First-principles data

* H1 In1 K1 Sb1 in P3m1, trigonal: r2SCAN meta-GGA atomic volume 28 Å3/atom
* As2 Ga2 Y3 in R-3m, rhombohedral: r2SCAN meta-GGA r2SCAN resistivity of a square wire of width 8 nm at 300 K 68.2 uOhm cm
* orthorhombic dibismuth triselenide in Pnma, orthorhombic, gap: G0W0, wavelength: 589, thickness: 500: r2SCAN with spin-orbit coupling, by independent particles and with the shift to G0W0's gap, where absorption reaches 1 per μm photon energy at which the absorption coefficient reaches 1 μm⁻¹ with spin-orbit coupling 1.07 eV
* cadmium metagermanate in P-31c, trigonal: a calculation of effective masses (r2SCAN on HSE06's structure, without spin-orbit coupling) minimum eigenvalue of the hole effective-mass tensor 2.24 m0, maximum eigenvalue of the hole effective-mass tensor 4.19 m0, energy separation between the highest and second-highest valence bands at the VBM k-point 0.03 eV, smallest vertical gap to the next band up among states near the conduction band edge 2.57 eV, minimum splitting between the top two valence bands near the VBM 0.00 eV, energy separation between the CBM and the opposite-spin conduction band edge 0.00 eV
* CsTl(NO3)2 in Pmm2: r2SCAN meta-GGA total magnetic moment per atom 0.0 μ_B/atom
* Au3 Na1 S2 in R-3m, rhombohedral: r2SCAN meta-GGA density ρ 7.14 g/cc, signed distance to the hull of all other phases (positive above) 16 meV atom⁻¹, E_coh 3.31 eV/atom
* Hg2 Pd1 Sr1 in Cmcm, orthorhombic: r2SCAN meta-GGA flat-surface solar absorptance 36 %, Q_LSP (−ε′/ε″) at 532 nm 0.61, reflectance R at λ = 532 nm 61 %, visible light transmission (VLT) at 10 nm film thickness 31 %, variation of reflectance R with polarisation at 532 nm 8 points
* Ir1 Rh2 Sn3 in Amm2, orthorhombic: DFT (PBEsol) resistivity ρ at 300 K 6 uOhm cm